Within optB88-vdW//r²SCAN+rVV10, bis(ethylcyclopentadienyl)ruthenium adsorbed on a full inhibitor layer of (tert-butyl)(dimethylamino)dimethylsilane (bound by SiMe2(tBu)(NMe2) + H* → SiC6H15* + C2H7N; 0.7 per nm²) on methyl-terminated amorphous SiO₂ with residual OH (2.8 Si-CH₃ and 1.4 OH per nm²), a model of SiOCH (1.45 nm² periodic slab model) (remark: not checked against measurements; one patch of a glass that a learned potential made; the slab may have a lower form) is found to have a non-dissociative adsorption energy (negative if bound) of -1.09 eV.